DFT results

Rb2OsF2Br4 in C2/m, Ta substituting for Os, 1 in 4 by r2SCAN → substitution energy E$_{sub}$ -5.08 eV
Sn$_{2}$Pt$_{2}$S$_{3}$Se$_{5}$ in P3m1, substitutional indium impurity at the platinum site ($\mathrm{In_{Pt}}$) (next to 6 Se), sublattice concentration 1/6 by mTASK → average DOS within approximately ±0.4 eV of the Fermi level 0.150 states/eV per atom
(100)-oriented IrAsTe surface in Pmn2$_{1}$, 17.7 Å thick film by revTPSS → work function Φ 4.84 eV
Na$_{2}$PdCl$_{6}$ in R$\bar{3}$ by TASK → electron band mass 2.33 m₀
Ca$_{2}$Pd$_{3}$AuSi$_{4}$ in P$\bar{4}$m2, neutral calcium vacancy ($\mathrm{V_{Ca}}$), 40-atom simulation cell, with respect to the elemental phases by HSE06 (remark: doubtful: it includes the strain energy of another functional's geometry) → formation enthalpy 3.73 eV
Sc$_{4}$As$_{3}$S in Cmmm by PBEsol → volume per atom 19.1 Å³ per atom
CuAsO$_{2}$ in P$\bar{1}$ by LDA+U → electron band mass 0.85 m₀
GeGa2O4 in Ama2, Sn substituting for Ga, 1 in 12 by r2SCAN → substitution energy E$_{sub}$ 2.53 eV
PdCuAgAu5 in C2/c by PET-OMAD-S (machine-learned potential) → volume per atom 15.9 Å³ per atom
CrIr4 in I4/m, (001) surface, 5.7 Å film by r2SCAN → work function Φ 5.19 eV
(110)-oriented Mn$_{3}$IrSi surface in P2$_{1}$3, 8.8 Å thick film by HSE06 → calculated band-gap energy 0.00 eV
(100)-oriented Sr$_{4}$BiTe$_{2}$Br surface in I4/mmm, 13.2 Å thick film by HISS+SOC → electron affinity (EA) 2.22 eV
MgCd3S3Te in Cm, neutral S vacancy (site 4 of 6), 32-atom cell, from the pure elements by LDA (remark: doubtful: it includes the strain energy of another functional's geometry) → formation enthalpy 3.13 eV
Ba2N2Cl in C2/c by r2SCAN → volume per atom 23.6 Å³ per atom
Sc$_{2}$ZrCo$_{3}$ in P4/mmm by PBEsol → K$_{0}$ 130 GPa
CaZnSbH in R$\bar{3}$m by r2SCAN → volume per atom 20.9 Å³ per atom